Computed values

According to HSE06 hybrid DFT, FeMn2Ge [F-43m, No. 216] has a DOS within ~0.2 eV of EF of 0.441 states/eV per atom, a spin polarization around the Fermi energy of -28.01 % and a highest spin magnetic moment among all atomic sites of 3.500 μB.